Simulation summary

crystal; case; method; remark; energy of the transition state relative to the gas-phase reactant [eV]
the reaction SiH2Cl2* → SiHCl2* + H* on Si-terminated tetragonal WSi2(112) precovered with 6.4 Br per nm²; 1.24 nm² cell; r2SCAN+rVV10//rev-vdW-DF2; "the same calculation in rev-vdW-DF2 missed its lab check on clean surfaces' barriers; the layer has a lower arrangement that the search missed; the barrier may be too high, as the path starts above the reactants' lowest state; the surface itself rearranges; the layer rearranges into a higher form than its reference, and a lower one may exist"; 1.42
the reaction HCOOH* → HCO* + OH* on Ru(10-15) precovered with 1.2 chd per nm²; 1.69 nm² cell, chd: 1,3-cyclohexadiene; r2SCAN+rVV10//rev-vdW-DF2; "the same calculation in rev-vdW-DF2 missed its lab check on clean surfaces' barriers; any barrier to entering the layer is left out"; -0.89